Sb₂Se₂Te (R3m) was studied in DSH, where its calculated largest gap near E_F equals 0.595 eV and its calculated occupied-unoccupied gap equals 0.595 eV. GeSi₂ (I4₁/amd) was studied in HISS, where its calculated E_g equals 1.33 eV.